## RbVP<sub>2</sub>S<sub>7</sub> (001) (space group No. 5), outermost layer half a layer of Rb, subsurface S
r2SCAN+rVV10 results
specific surface energy: 0.2 J/m2

## BaCu(PO<sub>4</sub>)F (001) (space group No. 19), outermost layer BaO, subsurface O
DFT-r2SCAN results
specific surface energy: 0.7 J/m2

## SrRhSi<sub>2</sub> (001) (space group No. 11), outermost layer Si, subsurface Sr
DFT-r2SCAN results
specific surface energy: 1.0 J/m2

## Hf2Te (space group C2/m), (100) surface, ending in Hf2Te over Te
DFT-r2SCAN results
specific surface energy: 0.9 J/m2

## Mn2Fe(CN)6 (space group P-31m), (11-20) surface, ending in N (out of C2N) over half a plane of C, 2 N, 2 C (out of C2N) and Mn2Fe
DFT-r2SCAN results
specific surface energy: 0.7 J/m2

## Ca<sub>5</sub>Se<sub>4</sub>S (105) (space group No. 71), outermost layer Ca<sub>5</sub>Se<sub>4</sub>S, subsurface Ca<sub>5</sub>Se<sub>4</sub>S
r2SCAN+rVV10 results
specific surface energy: 0.6 J/m2

## Cu<sub>3</sub>VTe<sub>3</sub>S (11-20) (space group No. 160), outermost layer Te (out of CuTe), subsurface Cu (out of CuTe) and CuVTeS
DFT-r2SCAN results
specific surface energy: 0.6 J/m2

## Cu2V2O7 (space group P-1), (001) surface, ending in Cu over O
DFT-r2SCAN results
specific surface energy: 0.7 J/m2

## SrNi(CN)4·5H2O (space group C2/m), (11-2) surface, ending in SrN2H2 over C2N2H3O2
r2SCAN+rVV10 results
specific surface energy: 0.3 J/m2

## Ba<sub>3</sub>TiS<sub>5</sub> (110) (space group No. 140), outermost layer half a layer of Ba<sub>2</sub>S<sub>2</sub>, subsurface Ba
r2SCAN+rVV10 results
specific surface energy: 0.8 J/m2

## CeB<sub>2</sub>C (10-11) (space group No. 166), outermost layer half a layer of B<sub>2</sub>C, subsurface Ce
DFT-r2SCAN results
specific surface energy: 1.8 J/m2

## Rb3MnH5 (100) (space group I4/mcm, tetragonal), Rb termination above 2 H
DFT-r2SCAN results
specific surface energy: 0.3 J/m2

## Zr4CoP (space group P4/mcc), (001) surface, ending in half a plane of CoP over 4 Zr
DFT-r2SCAN results
specific surface energy: 1.8 J/m2

## MgCo<sub>2</sub>Si (100) (space group No. 123), outermost layer half a layer of MgSi, subsurface 2 Co
DFT-r2SCAN results
specific surface energy: 2.2 J/m2

## ZnBeTe2 (space group I-42d), (110) surface, ending in Te over ZnBe
r2SCAN+rVV10 results
specific surface energy: 0.5 J/m2

## β-RuP4 (space group P-1), (111) surface, ending in P over P and Ru
DFT-r2SCAN results
specific surface energy: 1.2 J/m2

## MgAgAs-type ScAuSn (110), outermost layer ScAuSn, subsurface ScAuSn
DFT-r2SCAN results
specific surface energy: 1.4 J/m2

## Cu<sub>3</sub>Al (001) (space group No. 59), outermost layer CuAl, subsurface 2 Cu
DFT-r2SCAN results
specific surface energy: 1.5 J/m2

## ordered Ba0.5Ca0.5O (space group Pnma, No. 62), (101) facet, top layer Ba, then O and Ba
DFT-r2SCAN results
specific surface energy: 1.1 J/m2

## α-TiNI (space group Pmmn), (001) surface, ending in I over Ti
r2SCAN+rVV10 results
specific surface energy: 0.1 J/m2

## RbCuO (001) (space group No. 139), outermost layer RbCuO, subsurface RbCuO
DFT-r2SCAN results
specific surface energy: 0.3 J/m2

## calcium tungsten oxide (CaWO<sub>4</sub>) (space group No. 13), (11-1) surface plane, outermost layer O, subsurface O and O
DFT-r2SCAN results
specific surface energy: 0.6 J/m2

## Ho<sub>2</sub>In (11-20) (space group No. 194), outermost layer Ho<sub>2</sub>In, subsurface Ho<sub>2</sub>In
DFT-r2SCAN results
specific surface energy: 1.0 J/m2

## Pb<sub>2</sub>HgCrO<sub>6</sub> (001) (space group No. 2), outermost layer O, subsurface PbO
r2SCAN+rVV10 results
specific surface energy: 0.4 J/m2

## Sc<sub>2</sub>ZrN<sub>3</sub> (103) (space group No. 71), outermost layer Sc<sub>2</sub>ZrN<sub>3</sub>, subsurface Sc<sub>2</sub>ZrN<sub>3</sub>
DFT-r2SCAN results
specific surface energy: 1.5 J/m2

## barium fluorogermanate (BaGeF<sub>6</sub>) (space group No. 166), (11-20) surface plane, outermost layer 2 F, subsurface BaGeF<sub>2</sub>
DFT-r2SCAN results
specific surface energy: 0.3 J/m2

## alpha-PbO2-type stannic oxide (010), outermost layer 2 O, subsurface Sn
DFT-r2SCAN results
specific surface energy: 1.6 J/m2

## BaLaAgTe<sub>3</sub> (010) (space group No. 63), outermost layer Ba, subsurface 2 Te
r2SCAN+rVV10 results
specific surface energy: 0.6 J/m2

## Cu3Au-type Pt<sub>3</sub>In (110), outermost layer half a layer of PtIn, subsurface 2 Pt
DFT-r2SCAN results
specific surface energy: 1.7 J/m2

## Y<sub>6</sub>P<sub>2</sub>TeSe<sub>3</sub> (11-2) (space group No. 12), outermost layer Y<sub>6</sub>P<sub>2</sub>TeSe<sub>3</sub>, subsurface Y<sub>6</sub>P<sub>2</sub>TeSe<sub>3</sub>
DFT-r2SCAN results
specific surface energy: 0.6 J/m2

## Ni<sub>2</sub>ZrSb (10-10) (space group No. 194), outermost layer half a layer of Sb, subsurface Ni<sub>2</sub>Zr
DFT-r2SCAN results
specific surface energy: 1.8 J/m2

## double perovskite Sr<sub>2</sub>CoTeO<sub>6</sub> (011), outermost layer half a layer of Co, subsurface O
r2SCAN+U results
specific surface energy: 1.1 J/m2